Simulation summary

| formula | system | method | remark | a_iso(¹⁷O) [MHz] | ¹⁷O dipolar hyperfine coupling T (A∥ = a_iso + 2T) [MHz] |
|---|---|---|---|---|---|
| monoclinic hafnium(IV) oxide | O-site vacancy next to Ca on the Hf site, charge +1, spin 1/2, on the O site with 3 Hf at a mean 2.08 Å, about C1 symmetry, nucleus: O with 3 Hf at 2.04 to 2.19 Å, 2.54 Å from the atom with the most spin | r2SCAN on HSE06 geometries | this charge is never the stable one; in a test radical the isotropic part was over 25% off the all-electron value | -22.8 | -18.9 |